Computed values

Cl6 Mg1 V2 [C2/m, #12]
functional: rVV10
remark: not the ground state
calculated band gap E_g: 1.4 eV

In1 Y2 Zn1 (110) [Fm-3m, #225], slab thickness = 12.8 Å
functional: HSE06
calculated band gap E_g: 0.0 eV

Hg2 S3 Sn4 Te3 [Pm, #6]
functional: HSE06
calculated band gap E_g: 0.8 eV

cadmium iodide (CdI₂) [P-3m1, #164], ultrathin sheet, 1L nanosheet
functional: mBEEF
calculated band gap E_g: 3.0 eV
experiment: bulk CdI2 (phase not stated): band gap = 3.48 eV

Ag3 Au1 Pd20 [I4/mmm, #139]
functional: HSE03
calculated band gap E_g: 0.0 eV

Ga3 Pd1 (100) [Cmcm, #63], slab thickness = 5.1 Å
functional: r2SCAN
calculated band gap E_g: 0.0 eV

Ag2 Cl3 Rb1, (010)-oriented slab, approximately 8 Å thick, indexed in the ordered unit cell, with Au on the outermost Ag sites
functional: HSE06
calculated band gap E_g: 2.0 eV

Nb5In2 [C2/m], (100) surface, 5.0 Å film
functional: r2SCAN
calculated band gap E_g: 0.0 eV

Ni2 Pt1 Si4 (11-20) [R-3m, #166], slab thickness = 7.3 Å
functional: SCAN+rVV10
calculated band gap E_g: 0.0 eV

ScInAl2N4 [C2/m], (010) surface, 6.1 Å film
functional: HISS
calculated band gap E_g: 2.0 eV

Ni3Sn-type Ti₃In (10-10), slab thickness = 15.2 Å
functional: HSE06
calculated band gap E_g: 0.0 eV

Mg3Ga, (111) film, about 12 Å thick, with Sn for the outermost Ga
functional: r2SCAN
calculated band gap E_g: 0.0 eV